Calculated properties

Calculations on TiSb (P63/mmc) with RPBE (remark: doubtful: it includes the strain energy of another functional's geometry) yield an energy of formation of -0.37 eV/atom. Calculations on A15 Mo$_3$Ge (Pm$\bar{3}$n, #223) with r2SCAN (remark: doubtful: it includes the strain energy of another functional's geometry) yield an energy of formation of -0.14 eV/atom. In experiments on it, the formation enthalpy is -21 kJ/mol. Calculations on C15 NaPt$_2$ (Fd$\bar{3}$m, #227) with SevenNet-l3i5 (machine-learned potential) yield an energy of formation of -0.38 eV/atom. With LDA, we obtain for tetragonal HfZrNbN$_3$ (I4mm, #107) (remark: doubtful: it includes the strain energy of another functional's geometry) an energy of formation of -2.16 eV/atom. Calculations on trigonal NiBr$_2$ (nickel bromide) (P$\bar{3}$m1, #164) (started as C2/m) with rev-vdW-DF2 yield an energy of formation of -0.60 eV/atom. As measured, NiBr2 (P-3m1) has a formation enthalpy of -212 kJ/mol, or -0.732 eV/atom (CdI2 type). With PBEsol, we obtain for Ti3Ta3Al2C4 (P-3m1) (remark: doubtful: it includes the strain energy of another functional's geometry) an energy of formation of -0.73 eV/atom. Calculations on MoWN2 (P3m1) with WC (remark: doubtful: it includes the strain energy of another functional's geometry) yield an energy of formation of -0.41 eV/atom. With PBE, we obtain for cubic NaLaHfTiO$_6$ (F$\bar{4}$3m, #216) an energy of formation of -3.08 eV/atom. Calculations on orthorhombic Mg$_{14}$VGa (Amm2, #38) with PBE+D3(BJ)-ATM (remark: doubtful: it includes the strain energy of another functional's geometry) yield an energy of formation of 0.06 eV/atom. Calculations on monoclinic ordered NiGe$_{0.5}$Si$_{0.5}$ (P2$_1$/m, #11) with MACE-MPA-0 (machine-learned potential) yield an energy of formation of -0.41 eV/atom. With LDA, we obtain for cubic ZrTaF$_6$ (Fm$\bar{3}$m, #225) an energy of formation of -3.17 eV/atom. Calculations on rhombohedral BiSbSe$_3$ (R3m, #160) with r2SCAN+D4 yield an energy of formation of -0.35 eV/atom. Calculations on AuInS3 (C2/c) with LDA (remark: doubtful: it includes the strain energy of another functional's geometry) yield an energy of formation of -0.32 eV/atom. Calculations on ScInGa2O6 (P-3m1) with LAK (remark: doubtful: it includes the strain energy of another functional's geometry) yield an energy of formation of -2.58 eV/atom. With PBEsol, we obtain for hexagonal MoReS$_2$Se$_2$ (P$\bar{6}$m2, #187) (remark: doubtful: it includes the strain energy of another functional's geometry) an energy of formation of -0.54 eV/atom. With revPBE+D3(BJ), we obtain for monoclinic Zn$_4$SiS$_6$ (Cc, #9) (remark: doubtful: it includes the strain energy of another functional's geometry) an energy of formation of -0.84 eV/atom.